First-principles data

| Formula | Space group | System | Method | Remark | Density of states within about 0.2 eV of the Fermi level [states/eV per atom] |
|---|---|---|---|---|---|
| SrRhGa (100) surface | P4/nmm | 8.7 Å film | PBEsol | doubtful | 0.593 |